optB88-vdW//rev-vdW-DF2 gives HCOO/Ru(10-15) precovered with dmpd at a density of 1.2 nm⁻² (1.69 nm² cell, dmpd: 2,4-dimethylpentadienyl) (remark: the same calculation in rev-vdW-DF2 missed its lab check on clean surfaces; the clean surface's cell may differ in width) a change in adsorption energy from the clean surface (positive if weaker) of -0.04 eV.

optB88-vdW//rev-vdW-DF2 gives H2 on acac-precovered Mo(321) (2.4 acac/nm²) (1.67 nm² cell, acac: acetylacetonate) (remark: the same calculation in rev-vdW-DF2 missed its lab check on clean surfaces; it may split as it lands; the clean surface's cell may differ in width) a change in adsorption energy from the clean surface (positive if weaker) of 0.07 eV.

rev-vdW-DF2 predicts that CH3CH2I on Rh(111) with 1.9 preadsorbed MeCp ligands per nm² (1.57 nm² cell) (remark: this method missed its lab check on clean surfaces; the clean surface's cell may differ in width) has a change in adsorption energy from the clean surface (positive if weaker) of 0.19 eV.